Computed values

At the r2SCAN+rVV10 level, the etch step (*O)2Si(OH)2 + H2O(g) → (*O)Si(OH)3 + *OH (H2O breaking the Si-O back bond, with a neighbouring group of the surface as the proton's relay; once the site has reacted with 1 H2O) on α-cristobalite SiO2(101) surface with 4.9 single silanols/nm² (1.63 nm² supercell) (remark: charges from the smooth valence density) shows a QTAIM charge of the reacting Si atom in the transition state of 3.25 e.